Crystal	System	Theory	Remark	Adsorption energy (negative if bound) [eV]
SF6 adsorbate on Si(111) with a complete Si–CH3 termination layer	molecular adsorption, coverage 0.87 nm⁻²	r2SCAN+rVV10	not checked against measurements	-0.19
SiH2(NEt2)2 adsorbed on amorphous SiO2 with 4.1 OH per nm²	molecular adsorption, coverage 0.69 nm⁻²	RPBE-D3//r2SCAN+rVV10	the same calculation in r2SCAN+rVV10 missed its lab check; one small patch, and a learned potential made the glass; the surface is metastable, as it has a lower form	-1.12